Calculated properties

When a (021) slab of C49 ZrSi$_{2}$ is calculated with r2SCAN+rVV10, the work function Φ is 4.87 eV. In experiments on ZrSi2 (Cmcm), the work function is 3.8 eV (298 K).

When K$_{2}$CdI$_{2}$F$_{2}$ in I4/mmm is calculated with DFT-r2SCAN, the conduction-band density of states effective mass is 0.46 m₀, the minimum directional electron effective mass is 0.34 m₀, the effective electron mass m$_{n}$* in the direction of largest mass is 0.56 m₀, the vertical energy gap from the conduction band edge to the next band up is 3.17 eV, the valence-band DOS effective mass is 4.63 m₀ and the smallest principal effective mass of holes is 1.71 m₀.

When BEtCl2, 150 °C is calculated with B3LYP-D3(BJ), the ΔE$_{rxn}$ on oxide is -0.64 eV.

When Ge, doped with 10^20.22 cm⁻³ Ga, grown at 800 °C is calculated with VASP (PBEsol with hybrid band edges) (remark: in holes, at the solubility limit), the log₁₀(doping limit/cm⁻³) is 20.58.

We ran DFT-HSE06 on calcite-type InBO$_{3}$ and found that its calculated minimum direct band gap is 5.19 eV.

When Ga-doped Si (3×10¹³ cm⁻³) under +0.6% strain is calculated with VASP (PBEsol), the dopant ionization energy is 39.0 meV and the √⟨r²⟩ is 2.70 nm.

We ran DFT-r2SCAN on a (103) slab of TaAs in I4$_{1}$md and found that its specific surface energy is 1.86 J/m².

When Sn in Ge(001) under +4% strain exposed to Br at Δμ_Br = −0.48 eV is calculated with DFT-r2SCAN, the surface energy σ is 0.662 J/m², the distance in Δμ to the closest phase boundary is 0.36 eV and the segregation energy E$_{seg}$ is -0.211 eV.

When LiAl(CO3)2 in R-3 is calculated with DFT-HSE06, the calculated E$_{g}$ is 6.86 eV.

We ran DFT-r2SCAN on ReOs$_{3}$B$_{4}$ in P$\bar{6}$m2 and found that its ΔE$_{f}$ is -0.28 eV per atom.

When a (010) slab of CaAuPb in Pmmn is calculated with DFT-r2SCAN, the specific surface energy is 0.69 J/m².

We ran r2SCAN+rVV10 on a (110) slab of K$_{2}$PdO$_{2}$ in Immm and found that its specific surface energy is 0.64 J/m².